Computed values

compound  system  theory  energy of mixing from BiSbTe3 and ScSbTe3 as such sheets [meV/atom]
ScBiSb2Te6  sheet  PBE  1.735